Computed values

With PBEsol on HSE06 geometries, we obtain for a substitutional W dopant in Ge (at the measured lattice, charge -1, spin 1/2, about D2d symmetry, nucleus: Ge with 4 Ge at 2.45 Å, 6.18 Å from the atom with the most spin, mean of 8 alike) a spin density integrated over the atom's Voronoi cell of 0.000 electrons.

Calculations on a Cr-on-Ga substitution in GaP (charge 0, spin 3/2, about C3v symmetry, nucleus: P with 4 Ga at 2.36 to 2.37 Å, 5.93 Å from the atom with the most spin, mean of 6 alike) with DD-PBE0 on HSE06 geometries yield a spin density integrated over the atom's Voronoi cell of -0.010 electrons.

Calculations on a pair made of an Y-on-La substitution and the O vacancy in hexagonal La₂O₃ (charge +1, spin 1/2, on the O site with 6 La at a mean 2.73 Å, about Cs symmetry, nucleus: La with 6 O at 2.31 to 2.76 Å, 3.89 Å from the atom with the most spin, mean of 2 alike) with DFT-HSE06 yield a spin density integrated over the atom's Voronoi cell of 0.118 electrons, a Ns↑ − Ns↓ in the atom's PAW sphere of 0.003 electrons, an atomic p spin population ρp (PAW sphere) of 0.008 electrons, a d-projected spin magnetization within the atom's PAW sphere of 0.015 electrons and an atomic f spin population ρf (PAW sphere) of 0.005 electrons.

With r2SCAN on HSE06 geometries, we obtain for B on C's site next to B on C's site in C [Fd-3m] (charge -1, spin 1/2, about D3d symmetry, nucleus: C with 4 C at 1.54 Å, 4.95 Å from the atom with the most spin, mean of 6 alike) a spin density integrated over the atom's Voronoi cell of 0.004 electrons.